Computed values

## graphite (C) in P63/mmc, sheet, 5 layers
rev-vdW-DF2 results
remark: doubtful: differences from other cells or methods may come from unequal k-meshes, smearings or other settings
cleaving energy: 0.46 J m-2

## 2H-molybdenum(IV) telluride in P6$_{3}$/mmc, 2D sheet, 3L
HSE06@PBE results
ionization energy: 4.86 eV
observed: MoTe2 (P63/mmc): ionisation energy 4.9 eV ((0001) face, photoemission)